an extra Bi atom in amorphous Pd78Cu6Si16, relaxed from the largest voids, mean over sites by RPBE on r2SCAN geometries (remark: the same calculation in r2SCAN missed its lab check; a learned potential made the glass; single hops understate the barrier to diffusion) → min E$_m$ (single hop) 0.86 eV
thallium interstitial in amorphous Pd$_{78}$Cu$_6$Si$_{16}$, relaxed from the largest voids, mean over sites by PBEsol on r2SCAN geometries (remark: the same calculation in r2SCAN missed its lab check; a learned potential made the glass; single hops understate the barrier to diffusion) → min E$_m$ (single hop) 1.00 eV
V atom inserted into amorphous W$_2$N, relaxed from the largest voids, mean over sites by PBEsol on r2SCAN geometries (remark: the same calculation in r2SCAN missed its lab check; a learned potential made the glass; the glass settled further at some sites; single hops understate the barrier to diffusion) → min E$_m$ (single hop) 1.19 eV, dissolution energy at the saddle point of the lowest-barrier hop, relative to bulk V 0.22 eV
zinc interstitial in amorphous Ta$_4$N$_5$, relaxed from the largest voids, mean over sites by PBEsol on r2SCAN geometries (remark: the same calculation in r2SCAN missed its lab check; a learned potential made the glass; the glass settled further at some sites; single hops understate the barrier to diffusion) → min E$_m$ (single hop) 0.91 eV, dissolution energy at the saddle point of the lowest-barrier hop, relative to bulk Zn 1.77 eV
an extra Ir atom in amorphous WSi2, relaxed from the largest voids, mean over sites by RPBE on r2SCAN geometries (remark: the same calculation in r2SCAN missed its lab check; a learned potential made the glass; other atoms move most in some hops; some hops don't start from their lowest state; single hops understate the barrier to diffusion) → min E$_m$ (single hop) 1.28 eV, dissolution energy at the saddle point of the lowest-barrier hop, relative to bulk Ir -0.10 eV
aluminum interstitial in amorphous Ti$_{42}$Si$_8$N$_{50}$, relaxed from the largest voids, mean over sites by RPBE on r2SCAN geometries (remark: the same calculation in r2SCAN missed its lab check; a learned potential made the glass; single hops understate the barrier to diffusion) → min E$_m$ (single hop) 1.30 eV, dissolution energy at the saddle point of the lowest-barrier hop, relative to bulk Al 1.23 eV
an extra Al atom in amorphous Ti35Al15N50, relaxed from the largest voids, mean over sites by DFT-r2SCAN (remark: this method missed its lab check; a learned potential made the glass; single hops understate the barrier to diffusion) → min E$_m$ (single hop) 1.24 eV, dissolution energy at the saddle point of the lowest-barrier hop, relative to bulk Al 1.69 eV
iridium interstitial in amorphous Ta$_{50}$N$_{32}$O$_{18}$, relaxed from the largest voids, mean over sites by PBEsol on r2SCAN geometries (remark: the same calculation in r2SCAN missed its lab check; a learned potential made the glass; the glass settled further at some sites; single hops understate the barrier to diffusion) → min E$_m$ (single hop) 1.67 eV, dissolution energy at the saddle point of the lowest-barrier hop, relative to bulk Ir 2.47 eV